{"formula": "tetragonal Sr3Ag2Fe2O5Se2", "sg": "I4/mmm, tetragonal", "xc": "r²SCAN and PBEsol+U", "centre of the most intense infrared absorption band [cm-1]": 229, "intensity of the strongest IR band [km/mol]": 2758, "total integrated IR intensity [km/mol]": 10597, "highest polar LO phonon frequency [cm-1]": 768}
{"formula": "rhombohedral Ba3Mn2O8", "sg": "R-3m, rhombohedral", "xc": "PBEsol+U", "centre of the most intense infrared absorption band [cm-1]": 747, "intensity of the strongest IR band [km/mol]": 3844, "total integrated IR intensity [km/mol]": 8709, "highest polar LO phonon frequency [cm-1]": 876}